Computed values

Compound  Symmetry  System  Functional  Remark  Result
zinc blende gallium arsenide  -  Ga-site Cu, total magnetic moment 1 μB for q = -1 and 0 μB for q = -2  DD-r2SCAN  such values missed their lab check  vertical emission energy for radiative electron capture at charge state -1 0.67 eV; vertical electron photoionization energy of the defect in charge state -2 0.85 eV; E_em^vert (h⁺ capture, initial q = -2) 0.50 eV; vertical photoionisation energy for hole release from charge state -1 0.68 eV
rutile titanium dioxide  -  Ti-site Y, total magnetic moment 1 μB for q = 0 and 0 μB for q = -1  HISS  depends on the cell's size; such values missed their lab check  vertical emission energy for radiative electron capture at charge state 0 1.76 eV
wurtzite aluminum nitride  P63mc, #186  Al-site Pt, total magnetic moment 1 μB for q = +2 and 2 μB for q = +1  DFT-HSE06  such energies were too low in their lab check  vertical emission energy for radiative electron capture at charge state +2 4.25 eV; vertical electron photoionization energy of the defect in charge state +1 5.54 eV; E_em^vert (h⁺ capture, initial q = +1) 0.06 eV; vertical photoionisation energy for hole release from charge state +2 1.35 eV
monoclinic ZrO2  P21/c  As on O's site, on the O site with 3 Zr neighbours at a mean 2.09 Å, net spin 0 μB at charge +5 and 1 μB at charge +4, in a metastable form at charge +4  DD-r2SCAN  it has rearranged away from the named sites; one charge is never the lowest (negative U); the host also self-traps holes; such values missed their lab check  E_em^vert (h⁺ capture, initial q = +4) 2.27 eV; vertical photoionisation energy for hole release from charge state +5 4.37 eV
HfZrO4 (HZO)  Pc, #7  Hf-site Cr, total magnetic moment 3 μB for q = -1 and 4 μB for q = -2  HISS  such values missed their lab check  vertical emission energy for radiative electron capture at charge state -1 0.26 eV; vertical electron photoionization energy of the defect in charge state -2 3.44 eV
bixbyite indium oxide  Ia-3, #206  vacancy–vacancy defect pair (Vac_In–Vac_O), on In bonded to 6 O at 2.19 Å on average, magnetization 1 μB per cell at charge +2 and 0 μB per cell at charge +1  DD-r2SCAN  one charge is never the lowest (negative U); the host also self-traps holes; such values missed their lab check  E_em^vert (h⁺ capture, initial q = +1) 0.58 eV
cubic yttrium oxide  -  Y-site Sn, on Y bonded to 6 O at 2.28 Å on average, magnetization 1 μB per cell at charge 0 and 0 μB per cell at charge -1  DD-r2SCAN  one charge is never the lowest (negative U); such values missed their lab check  vertical emission energy for radiative electron capture at charge state 0 1.02 eV; vertical electron photoionization energy of the defect in charge state -1 3.97 eV
zinc-blende InP  F-43m  Pt on In's site, net spin 2 μB at charge +1 and 3 μB at charge 0  DFT-HSE06  the spin is unsure; such energies were too low in their lab check  vertical emission energy for radiative electron capture at charge state +1 0.91 eV; vertical electron photoionization energy of the defect in charge state 0 1.19 eV; E_em^vert (h⁺ capture, initial q = 0) 0.16 eV; vertical photoionisation energy for hole release from charge state +1 0.44 eV